| Compound | Space group | Case | Method | Remark | Result |
|---|---|---|---|---|---|
| monoclinic HfO$_2$ | - | silicon–tungsten complex ($\mathrm{Si_{Hf}}$–$\mathrm{W_{Hf}}$), most stable geometry for each charge state | DD-r2SCAN | the supercell may bias an open shell's anisotropy; not checked against measurements | slope of the formation energy with tensile biaxial strain in the (001) plane (charge +1, Fermi level at the valence band top) 178 meV/%; slope of the formation energy with tensile strain under uniaxial stress along [100] (charge +1, Fermi level at the valence band top) 23 meV/% |
| amorphous indium zinc oxide with an atomic In:Zn ratio of 1:2 | - | H atom (neighbours In at 1.83 Å (which has 4 O), Zn at 1.87 Å (4 O), Zn at 2.09 Å (4 O); nearest O at 2.30 and 2.55 Å) at interstitial H (charge -1; as H on metal; nearest metals In at 1.8 Å, Zn at 1.9 Å, Zn at 2.1 Å, In at 2.9 Å and In at 2.9 Å) | LAK on r2SCAN geometries | such values missed their lab check, which had only other elements; a learned potential made the glass; usually not the lowest form at this charge | quadrupole coupling C_Q of ²H 0.046 MHz; field-gradient asymmetry η 0.45 |
| 2H-Se$_2$W | - | oxygen–phosphorus complex ($\mathrm{O_{Se}}$–$\mathrm{P_{Se}}$), 2H polytype, at the measured lattice, charge 0, C1 symmetry, local vibrational mode: the 5th highest of 7, mainly a stretch of W-P | r2SCAN | - | share of the mode's kinetic energy (on the defect's P) 0.88; share of the mode's kinetic energy (on a W 2.06 Å from the defect's O) 0.08; angle of the motion from the c axis (for the defect's P) 69 degrees |
| N_O near the SiO$_2$/Si$_3$N$_4$ interface | - | 0.3 Å into the amorphous Si3N4 from interface 2, at a site bonded to 2 Si, Fermi level at the VBM of amorphous Si3N4, against N2 molecules and O2 molecules | HSE06 | one site in one model; not checked against measurements | formation energy (charge +1) 4.53 eV; formation energy (charge 0) 5.01 eV; formation energy (charge -1) 6.48 eV |
| wurtzite GaN | - | cadmium–manganese complex ($\mathrm{Cd_{Ga}}$–$\mathrm{Mn_{Ga}}$), charge +1, spin 1, about Cs symmetry, nucleus: Mn with 4 N at 1.74 to 1.83 Å, part of the defect and with the most spin | HSE06 | not checked against measurements | quadrupole coupling eQVzz/h of ⁵⁵Mn 15.8 MHz; field-gradient asymmetry η 0.66 |
| amorphous Al2O3 on amorphous InGaZn4O7 | - | O vacancy (charge 0; 1.0 Å into the amorphous InGaZn4O7 from the interface; nearest its centre are Ga at 1.7 Å, Zn at 1.7 Å and O at 2.9 Å) in a stack | PBEsol on HSE06 geometries | atoms' shifts narrowly missed their lab check; one small model of the interface; includes a wider rearrangement of the stack; atoms move off their sites | initial-state Ga 2p binding-energy shift caused by the defect (one atom 1.7 Å from the defect's centre) -0.08 eV; initial-state Zn 2p binding-energy shift caused by the defect (one atom 1.7 Å from the defect's centre) 0.83 eV; initial-state O 1s binding-energy shift caused by the defect (one atom 2.9 Å from the defect's centre, the lower in value of 2 sorts there) -0.10 eV; initial-state O 1s binding-energy shift caused by the defect (one atom 2.9 Å from the defect's centre, the higher in value of 2 sorts there) 0.11 eV; initial-state O 1s binding-energy shift caused by the defect (one atom 3.0 Å from the defect's centre) -0.17 eV; initial-state O 1s binding-energy shift caused by the defect (one atom 3.1 Å from the defect's centre, the 3rd highest in value of 3 sorts there) 0.16 eV |
| diamond cubic Si | Fd$\bar{3}$m, cubic | gold–selenium complex ($\mathrm{Au_{Si}}$–$\mathrm{Se_{Si}}$), charge 0, spin 1/2, about Cs symmetry, nucleus: Si with 3 Si at 2.32 to 2.33 Å and 1 Au at 2.35 Å, 2.35 Å from the atom with the most spin | HSE06 | sensitive to the k-mesh | net spin on the atom (in its Voronoi cell) 0.011 electrons; net s spin on the atom (in its PAW sphere) -0.003 electrons; net p spin on the atom (in its PAW sphere) -0.004 electrons; net d spin on the atom (in its PAW sphere) 0.005 electrons |
| amorphous In-Ga-Zn oxide (In:Ga:Zn = 1:1:2) | - | Zn atom (neighbours O at 1.98, 2.00, 2.02 and 2.02 Å; nearest metal Zn at 2.91 Å), defect-free, quenched sample 8 | LAK ΔSCF on r2SCAN geometries | not checked against measurements; a learned potential made the glass | core-level Zn 2p binding-energy shift (relative to its element's mean in the defect-free film) 0.38 eV |